Computed values

Q: What does HSE06 give for Ga4TeS3Se2 [Cm]?
A: The mean atomic volume is 27 Å3/atom.

Task: estimate the r2SCAN result for rhombohedral VFe4AlSi2 [R-3m].
Answer: calculated E_gap 0.7 eV

Q: What does PET-OMat-S (machine-learned potential) give for cubic NiIn4 [Pm-3m]?
A: The K_0 is 49 GPa.

Task: estimate the r2SCAN result for orthorhombic Au6AgPd [Cmmm].
Answer: average DOS within approximately ±0.2 eV of the Fermi level 0.301 states/eV per atom

Q: What does PBEsol give for tetragonal LaAsO4 [I4_1/a]?
A: The formation energy from the elements is -2.5 eV per atom.
Measurements on LaAsO4 (P21/c) find a formation enthalpy of -1556.9 kJ/mol (298 K).

Q: What does EAM (force field) give for orthorhombic TiPt2 [Cmcm]?
A: The mean atomic volume is 16 Å3/atom.

Q: What does r²SCAN+D4 give for hexagonal CsH [P6_3/mmc]?
A: The static dielectric constant ε_0 is 7.

Q: What does PET-OMat-S (machine-learned potential) give for monoclinic RbSnInBr4Cl2 [C2]?
A: The mean atomic volume is 39 Å3/atom.

Task: estimate the r2SCAN result for monoclinic Ba4Zn5Bi [C2/m].
Answer: average DOS within approximately ±0.4 eV of the Fermi level 0.690 states/eV per atom, Voigt–Reuss–Hill shear modulus 12.43 GPa, VRH Young's modulus 32.30 GPa, Γ-point frequency of the computational cell's topmost phonon branch 195.8 cm-1, Poisson's ratio from the Hill-averaged bulk and shear moduli 0.299 and polycrystalline longitudinal sound velocity 2.744 km s⁻¹

Q: What does rev-vdW-DF2 give for cubic LiCu3 [Pm-3m]?
A: The average DOS within approximately ±0.2 eV of the Fermi level is 0.352 states/eV per atom.

Task: estimate the vdW-DF2 result for monoclinic Zr3TiP2Te4 [Pm].
Answer: mean atomic volume 27 Å3/atom

Task: estimate the PBEsol result for tetragonal CaAuCuGe2 [I-4m2].
Answer: average DOS within approximately ±0.2 eV of the Fermi level 0.308 states/eV per atom, Voigt–Reuss–Hill shear modulus 22.66 GPa, VRH Young's modulus 62.48 GPa, C11 138.4 GPa, C12 31.49 GPa and C13 75.20 GPa